Calculated properties

With PBEsol, we obtain for Si: silicon with 1 B and 1 Sb added, and 4 Si removed, structure 1e22b5 an energy relative to the initial configuration of -1.46 eV.